Task: estimate the r2SCAN ΔSCF on HSE06 geometries result for an N atom (bonded to 2 Si at 1.66 to 1.70 Å and 1 As at 2.04 Å; bonded to the added As; 1.8 Å into the amorphous Si3N4 from the interface) at a Si dangling bond (backed by two N and one O) with As in place of the Si (charge 0; 0.4 Å into the amorphous Si3N4 from the interface) in a stack of SiO2-covered Si3N4 (remark: atoms' shifts narrowly missed their lab check; one small model of the interface).
Answer: N 1s BE shift vs. the same atom without the defect -0.32 eV

Task: estimate the ωB97M-V/C-PCM//B3LYP-D4 result for the breaking of the In-O bond in a cluster model of In2O3, In(OH)2(H2O)-OIn(OH)2(H2O), on reaction with H3PO4 in the aqueous phase (3 added explicit waters, c(etchant) = 1 mol/L, via initial addition of the new group to the metal) (remark: this method missed its lab check; includes the metal's uptake of water; the metal may hold too few waters; forms with a further bridge, which can be much lower, were left out).
Answer: ΔG of the reactant complex vs. separated reactants (25 °C) -103.5 kJ/mol, activation free energy from the separated reactants to the first transition state (In–O bond formation) at 25 °C -96.6 kJ/mol, G_rel of the 1st intermediate (intact bond, new metal-bound group other than H2O, T = 25 °C, referenced to separated reactants) -142.1 kJ/mol, free energy of the second transition state (In–O bond formation and hydrogen transfer) with respect to the isolated reactants at 25 °C -108.7 kJ/mol, relative free energy of the bond-intact second intermediate bearing a new non-aqua ligand on the metal (25 °C, sum of isolated reactants set to zero) -128.1 kJ/mol and ΔG‡ for In-O bond cleavage via TS3 measured from the separated reactants at 25 °C -102.3 kJ/mol

Task: estimate the r²SCAN result for interstitial F near the interface of amorphous HfO2 on amorphous InGaZn4O7 (4.6 Å into the amorphous HfO2 from interface 1, bonded to 2 Hf at charge +1, bonded to 3 Hf at charge -1) (remark: one site in one model; a metastable level in HSE06; includes a wider rearrangement of the stack; involves a charge at which the stack's own anions bond to each other; its depth differs with its charge; the same calculation in HSE06 missed its lab check).
Answer: E(+1/0) − E_V, with E_V of amorphous InGaZn4O7 0.62 eV

Q: What does PBEsol on r2SCAN geometries give for Sb on Ta's site in Ta2AlC (P63/mmc) (remark: not checked against measurements)?
A: The solution energy of Sb relative to bulk Sb and bulk Ta is 4.55 eV.

Task: estimate the RPBE on r2SCAN geometries result for the recoil ejection of Ge from the surface of bare GeO2(110) (rutile) (Ge knocked outward at 0° to the surface normal, starting 1.48 Å below the highest atom, 5 Ge-O bonds to the substrate, 1.07 nm² supercell at 0 K) (remark: not checked against measurements).
Answer: ΔE for removal of neutral Ge to infinity (all atoms frozen) 12.63 eV

Task: estimate the r²SCAN result for Si at the C site near the interface of nitrided SiO2 over 4H-SiC(11-20) (in 4H-SiC, 5.3 Å from interface 2, site coordinated by 4 Si) (remark: one site in one model; the same calculation in HSE06 missed its lab check).
Answer: thermodynamic charge-state transition energy (+1/0) measured from the valence band top of 4H-SiC 0.01 eV

Task: estimate the binary-encounter-Bethe (BEB) theory on Hartree-Fock orbitals with an ωB97M-V threshold result for gaseous CuCl(OH) (name: chloro(hydroxo)copper) (remark: not checked against measurements).
Answer: 12 eV total electron ionisation (EI) cross-section 0.137 Å², 15 eV total electron ionisation (EI) cross-section 0.912 Å² and 20 eV total electron ionisation (EI) cross-section 2.50 Å²

Q: What does rev-vdW-DF2 give for conversion of adsorbed Mo((CH3)3CN)2(N(CH3)2)2 into Mo((CH3)3CN)2(CH3NCH2)(N(CH3)2) and an H atom, both adsorbed, on molybdenum (321) precovered by 5.4 Si atoms per square nanometre (supercell area of 1.67 nm²) (remark: this method missed its lab check on clean surfaces' barriers; the clean surface's value is doubtful)?
A: The E_TS(covered) − E_TS(clean), both relative to the gas phase is 1.85 eV.